First-principles data

crystal & case & functional & remark & nuclear quadrupole coupling constant C_Q of ⁷¹Ga [MHz] & η (EFG) \\
\hline
amorphous InGaZnO4 (cooled at 270 K/ps) & Ga atom (bonded to 5 O; 3.21 Å from the defect) at an O vacancy holding two H (charge +2; as one H on metal and a hydroxyl; the missing O was bonded to 1 In, 1 Ga and 2 Zn; nearest metals Ga at 1.8 Å, In at 2.1 Å, Zn at 2.4 Å, Zn at 2.5 Å and In at 3.5 Å) & r2SCAN & such values missed their lab check; a learned potential made the glass & 21.6 & 0.65 \\